DFT results

Within PET-OMAD-S+D3(BJ) (machine-learned potential), the (11-20) surface plane of AlGa2PAs2 (space group P3m1) (4.0 Å thick film) is found to have a surface energy of 0.89 J/m².
Within DFT (LDA), the (001) surface plane of IrTiSi2 (space group P2_1/m) (6.0 Å thick film) (remark: doubtful: it includes the strain energy of another functional's geometry) is found to have a surface energy of 2.41 J/m².
Within DFT-PBE, the (101) surface plane of PtS (space group P4_2/mmc) (6.0 Å thick film) (remark: doubtful: it includes the strain energy of another functional's geometry) is found to have a surface energy of 0.80 J/m².
The (110) surface plane of TiSnO4 (space group I4_1md) (4.7 Å thick film) was studied in DFT-PBE, where its surface energy equals 0.76 J/m².